Computed values

At the r2SCAN meta-GGA level, Ag7Pt (Fm-3m, No. 225) (in the unit cell of Rh7Pt) shows an EPC constant λ of 0.061 and a mean free path le of conduction electrons at 300 K of 94.00 nm.
According to r2SCAN meta-GGA, Ta2Ru2CN (Pm) has an EPC constant λ of 1.020 and a mean free path le of conduction electrons at 300 K of 1.578 nm.
According to DFT (PBEsol), TiWN2 (Pmmn) has an EPC constant λ of 0.145 and a mean free path le of conduction electrons at 300 K of 15.56 nm.
At the DFT (PBEsol) level, TiMoGe4 (C2/m) shows an EPC constant λ of 0.269 and a mean free path le of conduction electrons at 300 K of 10.27 nm.
At the r2SCAN meta-GGA level, Ta2NbIr (Fm-3m) shows an EPC constant λ of 0.161 and a mean free path le of conduction electrons at 300 K of 20.07 nm.
According to DFT (PBEsol), Mo3Zn (Pm-3n, No. 223) has an EPC constant λ of 0.629 and a mean free path le of conduction electrons at 300 K of 2.167 nm.
At the r2SCAN meta-GGA level, NbO (Pm-3m) (at 5 GPa) shows an EPC constant λ of 0.504 and a mean free path le of conduction electrons at 300 K of 8.688 nm.
At the r2SCAN meta-GGA level, InAuNiSn (P3m1) (+1.5% biaxial strain in the (11-20) plane, other dimensions held) shows an EPC constant λ of 0.450 and a mean free path le of conduction electrons at 300 K of 9.907 nm.
At the r2SCAN meta-GGA level, TaNbCN (Pmma) shows an EPC constant λ of 0.633 and a mean free path le of conduction electrons at 300 K of 4.436 nm.
At the DFT (PBEsol) level, Ag (-0.75% isotropic strain within the (110) plane) shows an EPC constant λ of 0.120 and a mean free path le of conduction electrons at 300 K of 54.13 nm. Measurements on unstrained Ag (Fm-3m) find an electron–phonon coupling constant of 0.13 (recommended thermodynamic lambda).
At the r2SCAN meta-GGA level, ScNiCu (Cmcm) shows an EPC constant λ of 0.338 and a mean free path le of conduction electrons at 300 K of 6.231 nm.
According to DFT (PBEsol), Y2CuAu (Fm-3m, No. 225) (in the unit cell of Y2CuGa) has an EPC constant λ of 0.447 and a mean free path le of conduction electrons at 300 K of 5.537 nm.